{"formula": "aqueous conversion of [Hf(O2)(OH)4(H2O)]²⁻ (distorted pentagonal bipyramidal, singlet, ligand bound by 2 O) to [Hf(HO2)(OH)5]²⁻ (octahedral, singlet, ligand bound by 1 O, protonated at O)", "case": "balanced by liquid water; ligand, in any protonation state: peroxide", "xc": "r2SCAN-D4/SMD//B3LYP-D4 with no outer waters", "remark": "not checked against measurements", "standard Gibbs energy change at 25 °C [kJ/mol]": 4.0}
{"formula": "aqueous conversion of [CeF(OH)(H2O)6]⁺ (dodecahedral, doublet) to [CeF(OH)(H2O)5]⁺ (capped trigonal prismatic, doublet)", "case": "balanced by liquid water", "xc": "ωB97M-V/SMD//B3LYP-D4 with 12 explicit outer waters and a learned potential's vibrations", "remark": "not checked against measurements; unsure by about 10 kJ/mol", "standard Gibbs energy change at 25 °C [kJ/mol]": 9.0}
{"formula": "aqueous conversion of [ZrCl(OH)2(H2O)3]⁺ (distorted octahedral, singlet) to [ZrCl(OH)2(H2O)4]⁺ (capped octahedral, singlet)", "case": "balanced by liquid water", "xc": "LC-ωPBE-D3(BJ)/SMD//B3LYP-D4 with no outer waters", "remark": "not checked against measurements", "standard Gibbs energy change at 25 °C [kJ/mol]": 28.4}
{"formula": "the aqueous conversion of [Cu(S2O3)(H2O)3] (square pyramidal, doublet, ligand bound by 1 S and 1 sulfuryl O) to [Cu(S2O3)(H2O)2] (square planar, doublet, ligand bound by 1 S and 1 sulfuryl O)", "case": "balanced by liquid water; ligand, in any protonation state: thiosulfate", "xc": "LC-ωPBE-D3(BJ)/SMD//B3LYP-D4 with no outer waters", "remark": "not checked against measurements", "standard Gibbs energy change at 25 °C [kJ/mol]": 5.0}
{"formula": "aqueous conversion of [In(C10H12N2O8)(H2O)2]⁻ (dodecahedral, singlet, ligand bound by 2 amine N and 4 carboxyl O) to [In(C10H12N2O8)(H2O)]⁻ (pentagonal bipyramidal, singlet, ligand bound by 2 amine N and 4 carboxyl O)", "case": "balanced by liquid water; ligand, in any protonation state: ethylenediaminetetraacetate", "xc": "ωB97M-V/SMD//B3LYP-D4 with no outer waters", "remark": "not checked against measurements", "standard Gibbs energy change at 25 °C [kJ/mol]": -16.2}
{"formula": "aqueous conversion of [Ti(C6H5O3)(OH)3(H2O)] (distorted octahedral, singlet, ligand bound by 1 carbonyl O and 1 phenolic O) to [Ti(C6H5O3)(OH)3] (trigonal bipyramidal, singlet, ligand bound by 1 carbonyl O and 1 phenolic O)", "case": "balanced by liquid water; ligand, in any protonation state: maltolate", "xc": "LC-ωPBE-D3(BJ)/SMD//B3LYP-D4 with no outer waters", "remark": "not checked against measurements", "standard Gibbs energy change at 25 °C [kJ/mol]": -5.7}
{"formula": "aqueous conversion of [Sb(NO3)(OH)2(H2O)2] (distorted square pyramidal, singlet, ligand bound by 1 O) to [Sb(NO3)(OH)2] (trigonal pyramidal, singlet, ligand bound by 1 O)", "case": "balanced by liquid water; ligand, in any protonation state: nitrate", "xc": "ωB97M-V/SMD//B3LYP-D4 with no outer waters", "remark": "not checked against measurements", "standard Gibbs energy change at 25 °C [kJ/mol]": -17.4}
{"formula": "the aqueous conversion of [VOF(OH)(H2O)3]⁺ (distorted octahedral, singlet) to [VOF(OH)(H2O)2]⁺ (trigonal bipyramidal, singlet)", "case": "balanced by liquid water", "xc": "LC-ωPBE-D3(BJ)/SMD//B3LYP-D4 with no outer waters", "remark": "not checked against measurements", "standard Gibbs energy change at 25 °C [kJ/mol]": 6.3}
{"formula": "the aqueous conversion of [Fe(OH)(H2O)5]⁺ (octahedral, quintet) to [Fe(OH)(H2O)4]⁺ (trigonal bipyramidal, quintet)", "case": "balanced by liquid water", "xc": "r2SCAN-D4/SMD//B3LYP-D4 with no outer waters", "remark": "not checked against measurements", "standard Gibbs energy change at 25 °C [kJ/mol]": 2.6}
{"formula": "aqueous conversion of [NbO(C6H4O2)(OH)2(H2O)]⁻ (distorted octahedral, singlet, ligand bound by 2 phenolic O) to [NbO(C6H4O2)(OH)2]⁻ (square pyramidal, singlet, ligand bound by 2 phenolic O)", "case": "balanced by liquid water; ligand, in any protonation state: catecholate", "xc": "ωB97M-V/SMD//B3LYP-D4 with no outer waters", "remark": "not checked against measurements", "standard Gibbs energy change at 25 °C [kJ/mol]": 1.6}
{"formula": "aqueous conversion of [TeCl(OH)3(H2O)2] (octahedral, singlet) to [TeCl(OH)3(H2O)] (square pyramidal, singlet)", "case": "balanced by liquid water", "xc": "ωB97M-V/SMD//B3LYP-D4 with 12 explicit outer waters and a learned potential's vibrations", "remark": "not checked against measurements; unsure by about 10 kJ/mol", "standard Gibbs energy change at 25 °C [kJ/mol]": 12.0}
{"formula": "aqueous conversion of [VF(OH)(H2O)4]⁺ (octahedral, triplet) to [VF(OH)(H2O)3]⁺ (trigonal bipyramidal, triplet)", "case": "balanced by liquid water", "xc": "ωB97M-V/SMD//B3LYP-D4 with no outer waters", "remark": "not checked against measurements", "standard Gibbs energy change at 25 °C [kJ/mol]": 20.5}
{"formula": "the aqueous conversion of [MoO2(C2H4NO2)(OH)(H2O)] (distorted octahedral, singlet, ligand bound by 1 amine N and 1 carboxyl O) to [MoO3(C2H5NO2)] (tetrahedral, singlet, ligand bound by 1 carboxyl O, protonated at amine N)", "case": "balanced by liquid water; ligand, in any protonation state: glycinate", "xc": "LC-ωPBE-D3(BJ)/SMD//B3LYP-D4 with no outer waters", "remark": "not checked against measurements", "standard Gibbs energy change at 25 °C [kJ/mol]": 3.5}
{"formula": "aqueous conversion of [Fe(H2PO2)(H2O)5]²⁺ (octahedral, sextet, ligand bound by 1 O) to [Fe(H3PO2)(OH)(H2O)4]²⁺ (octahedral, sextet, ligand bound by 1 O, protonated at O)", "case": "balanced by liquid water; ligand, in any protonation state: hypophosphite", "xc": "ωB97M-V/SMD//B3LYP-D4 with no outer waters", "remark": "not checked against measurements", "standard Gibbs energy change at 25 °C [kJ/mol]": 3.7}
{"formula": "aqueous conversion of [HfF(OH)(H2O)5]²⁺ (distorted pentagonal bipyramidal, singlet) to [HfF(OH)(H2O)6]²⁺ (dodecahedral, singlet)", "case": "balanced by liquid water", "xc": "r2SCAN-D4/SMD//B3LYP-D4 with no outer waters", "remark": "not checked against measurements", "standard Gibbs energy change at 25 °C [kJ/mol]": 4.0}
{"formula": "aqueous conversion of [MnCl3(H2O)2]⁻ (trigonal bipyramidal, sextet) to [MnCl3(H2O)]⁻ (tetrahedral, sextet)", "case": "balanced by liquid water", "xc": "LC-ωPBE-D3(BJ)/SMD//B3LYP-D4 with no outer waters", "remark": "not checked against measurements", "standard Gibbs energy change at 25 °C [kJ/mol]": -8.8}
{"formula": "aqueous conversion of [Cu(C4H4NO2)(H2O)] (linear, singlet, ligand bound by 1 amide N) to [Cu(C4H4NO2)(H2O)2] (T-shaped, singlet, ligand bound by 1 amide N)", "case": "balanced by liquid water; ligand, in any protonation state: succinimidate", "xc": "LC-ωPBE-D3(BJ)/SMD//B3LYP-D4 with no outer waters", "remark": "not checked against measurements", "standard Gibbs energy change at 25 °C [kJ/mol]": 7.4}
{"formula": "aqueous conversion of [Zn(C6H4O2)(OH)(H2O)]⁻ (distorted tetrahedral, singlet, ligand bound by 2 phenolic O) to [Zn(C6H4O2)(OH)]⁻ (trigonal planar, singlet, ligand bound by 2 phenolic O)", "case": "balanced by liquid water; ligand, in any protonation state: catecholate", "xc": "r2SCAN-D4/SMD//B3LYP-D4 with no outer waters", "remark": "not checked against measurements", "standard Gibbs energy change at 25 °C [kJ/mol]": 15.6}
{"formula": "aqueous conversion of [Fe(C2H3O2)(OH)(H2O)4]⁺ (octahedral, sextet, ligand bound by 1 carboxyl O) to [Fe(C2H3O2)(OH)(H2O)3]⁺ (octahedral, sextet, ligand bound by 2 carboxyl O)", "case": "balanced by liquid water; ligand, in any protonation state: acetate", "xc": "ωB97M-V/SMD//B3LYP-D4 with no outer waters", "remark": "not checked against measurements", "standard Gibbs energy change at 25 °C [kJ/mol]": -2.4}
{"formula": "aqueous conversion of [Zn(C2O4)2(H2O)]²⁻ (trigonal bipyramidal, singlet, ligand bound by 4 carboxyl O) to [Zn(C2O4)2(H2O)2]²⁻ (octahedral, singlet, ligand bound by 4 carboxyl O)", "case": "balanced by liquid water; ligand, in any protonation state: oxalate", "xc": "ωB97M-V/SMD//B3LYP-D4 with no outer waters", "remark": "not checked against measurements", "standard Gibbs energy change at 25 °C [kJ/mol]": 4.8}
{"formula": "aqueous conversion of [WO2(C2H3O2)(OH)2(H2O)]⁻ (octahedral, singlet, ligand bound by 1 carboxyl O) to [WO2(C2H3O2)(OH)2]⁻ (octahedral, singlet, ligand bound by 2 carboxyl O)", "case": "balanced by liquid water; ligand, in any protonation state: acetate", "xc": "ωB97M-V/SMD//B3LYP-D4 with 12 explicit outer waters and a learned potential's vibrations", "remark": "not checked against measurements; unsure by about 10 kJ/mol", "standard Gibbs energy change at 25 °C [kJ/mol]": 13.0}
{"formula": "the aqueous conversion of [Sn(NH2OH)(H2O)5]²⁺ (distorted pentagonal pyramidal, singlet, ligand bound by 1 O on N, protonated at amine N) to [Sn(NH2OH)(H2O)3]²⁺ (seesaw, singlet, ligand bound by 1 O on N, protonated at amine N)", "case": "balanced by liquid water; ligand, in any protonation state: hydroxylamine", "xc": "r2SCAN-D4/SMD//B3LYP-D4 with no outer waters", "remark": "not checked against measurements", "standard Gibbs energy change at 25 °C [kJ/mol]": -3.4}
{"formula": "aqueous conversion of [Ta(C2H3O2)(OH)4(H2O)] (octahedral, singlet, ligand bound by 1 carboxyl O) to [Ta(C2H3O2)(OH)4] (octahedral, singlet, ligand bound by 2 carboxyl O)", "case": "balanced by liquid water; ligand, in any protonation state: acetate", "xc": "PBE0-D3(BJ)/SMD//B3LYP-D4 with no outer waters", "remark": "not checked against measurements", "standard Gibbs energy change at 25 °C [kJ/mol]": 9.2}
{"formula": "aqueous conversion of [Cu(C2H3O2)(H2O)5]⁺ (octahedral, doublet, ligand bound by 1 carboxyl O) to [Cu(C2H3O2)(H2O)3]⁺ (square pyramidal, doublet, ligand bound by 2 carboxyl O)", "case": "balanced by liquid water; ligand, in any protonation state: acetate", "xc": "LC-ωPBE-D3(BJ)/SMD//B3LYP-D4 with no outer waters", "remark": "not checked against measurements", "standard Gibbs energy change at 25 °C [kJ/mol]": -3.4}
{"formula": "aqueous conversion of [Ag(C2H8N2)(H2O)2]⁺ (roughly tetrahedral, singlet, ligand bound by 2 amine N) to [Ag(C2H8N2)(H2O)]⁺ (linear, singlet, ligand bound by 1 amine N)", "case": "balanced by liquid water; ligand, in any protonation state: ethylenediamine", "xc": "LC-ωPBE-D3(BJ)/SMD//B3LYP-D4 with no outer waters", "remark": "not checked against measurements", "standard Gibbs energy change at 25 °C [kJ/mol]": 5.3}
{"formula": "aqueous conversion of [RuF(OH)2(H2O)3]⁺ (octahedral, triplet) to [RuF(OH)2(H2O)3]⁺ (octahedral, singlet)", "xc": "ωB97M-V/SMD//B3LYP-D4 with no outer waters", "remark": "not checked against measurements", "standard Gibbs energy change at 25 °C [kJ/mol]": 9.8}
{"formula": "aqueous conversion of [Cu(C3H6NO3)(H2O)4]⁺ (octahedral, doublet, ligand bound by 1 amine N and 1 carboxyl O, protonated at alcohol O) to [Cu(C3H6NO3)(H2O)2]⁺ (square pyramidal, doublet, ligand bound by 1 alcohol OH, 1 amine N and 1 carboxyl O, protonated at coordinated alcohol O)", "case": "balanced by liquid water; ligand, in any protonation state: L-serinate", "xc": "ωB97M-V/SMD//B3LYP-D4 with no outer waters", "remark": "not checked against measurements", "standard Gibbs energy change at 25 °C [kJ/mol]": 4.0}
{"formula": "aqueous conversion of [GaCl(H2O)5]²⁺ (octahedral, singlet) to [GaCl(H2O)4]²⁺ (trigonal bipyramidal, singlet)", "case": "balanced by liquid water", "xc": "LC-ωPBE-D3(BJ)/SMD//B3LYP-D4 with no outer waters", "remark": "not checked against measurements", "standard Gibbs energy change at 25 °C [kJ/mol]": 22.4}
{"formula": "aqueous conversion of [Pb(HPO4)(H2O)3] (distorted pyramidal, with the ion at the apex, singlet, ligand bound by 1 phosphoryl O, protonated at phosphoryl O) to [Pb(HPO4)(H2O)2] (trigonal pyramidal, singlet, ligand bound by 1 phosphoryl O, protonated at phosphoryl O)", "case": "balanced by liquid water; ligand, in any protonation state: phosphate", "xc": "r2SCAN-D4/SMD//B3LYP-D4 with no outer waters", "remark": "not checked against measurements", "standard Gibbs energy change at 25 °C [kJ/mol]": -2.8}
{"formula": "aqueous conversion of [MoOCl2(OH)2(H2O)]⁻ (distorted octahedral, doublet) to [MoOCl2(OH)2]⁻ (trigonal bipyramidal, doublet)", "case": "balanced by liquid water", "xc": "ωB97M-V/SMD//B3LYP-D4 with no outer waters", "remark": "not checked against measurements", "standard Gibbs energy change at 25 °C [kJ/mol]": -5.2}
{"formula": "the aqueous conversion of [ZrCl3(OH)(H2O)2] (distorted octahedral, singlet) to [ZrCl3(OH)(H2O)3] (capped trigonal prismatic, singlet)", "case": "balanced by liquid water", "xc": "ωB97M-V/SMD//B3LYP-D4 with no outer waters", "remark": "not checked against measurements", "standard Gibbs energy change at 25 °C [kJ/mol]": 20.8}
{"formula": "aqueous conversion of [Hf(C2H4NO2)2(OH)2(H2O)] (pentagonal bipyramidal, singlet, ligand bound by 2 amine N and 2 carboxyl O) to [Hf(C2H4NO2)(C2H5NO2)(OH)3] (octahedral, singlet, ligand bound by 1 amine N and 2 carboxyl O, protonated at amine N)", "case": "balanced by liquid water; ligand, in any protonation state: glycinate", "xc": "ωB97M-V/SMD//B3LYP-D4 with 12 explicit outer waters and a learned potential's vibrations", "remark": "not checked against measurements; unsure by about 10 kJ/mol", "standard Gibbs energy change at 25 °C [kJ/mol]": 11.0}